DFT results

Crystal & System & Method & Remark & Result \\
\hline
free-standing Hf$_{0.5}$Zr$_{0.5}$O$_2$ slab (parent phase: non-polar orthorhombic Pbcn, orientation: (011), cation layers: 8) & indexing cell: 4.9 × 5.7 × 5.2 Å, cation order: alternating Hf/Zr planes, H$_2$O coverage: 2 per 38 Å² cell on each face & r2SCAN+rVV10 & not checked against measurements; it may have no barrier to the lower form; only metastable & ΔE vs. bulk m-phase (P21/c) and free H$_2$O at 0 K 262.8 meV per cation; energy relative to the most stable structure found for this film 64 meV per cation \\
free-standing (112) slab of tetragonal (P42/nmc) HfO$_2$ with 8 cation layers & orientation given for a 3.6 × 3.6 × 5.2 Å bulk cell, each surface carrying 4 adsorbed H$_2$O per 36 Å² & LDA on r2SCAN+rVV10 geometries & not checked against measurements; it may have no barrier to the lower form; only metastable & ΔE vs. bulk m-phase (P21/c) and free H$_2$O at 0 K -209.1 meV per cation \\